{"formula": "clean Si(111)-2×2 with adatoms", "case": "band of the symmetric Sn-H stretch of SnH3 bonded to Si (one mode per cell) at the reacting site after the step SnH4(g) → SnH3* + H* (at an adatom and the nearest rest atom (bare Si and bare Si)), cell area 1.5 nm²", "xc": "r2SCAN+rVV10", "remark": "not checked against measurements; this method's intensities are noisy on Si and Ge, and weak ones by twofold or more; the product may have lower forms", "infrared intensity (per cell, field normal to the surface) [km/mol]": 46}